Simulation summary

* Cs3PdBr5 (cesium palladium bromide) (space group No. 127): r²SCAN+rVV10 Pd–Br nearest-neighbor distance 2.45 Å, Cs–Br nearest-neighbor distance 3.47 Å
* CrCsO3Cl (space group No. 62): DFT-r2SCAN ΔE(VB1–VB2) 0.00 eV